Computed values

Formula & System & Theory & Remark & log10 of the forward rate constant in s⁻¹ at 200 °C & log10 of the forward rate constant in s⁻¹ at 300 °C & log10 of the forward rate constant in s⁻¹ at 400 °C & log10 of the probability of reaction per surface impingement from the gas at 300 °C \\
\hline
reaction Ir(Me-amd)(CO)2* → Ir(CH3NC(CH3)NCH2)(CO)2* + H* on Ir(111) precovered with 7.4 Si per nm² & 1.61 nm² cell, Me-amd: N,N'-dimethylacetamidinate & harmonic transition-state theory on optB88-vdW//rev-vdW-DF2 & the same calculation in rev-vdW-DF2 missed its lab check on clean surfaces' barriers; the surface itself rearranges; may be too fast, as any rise to the separated fragments isn't counted & 2.2 & 4.1 & 5.4 & 0.0 \\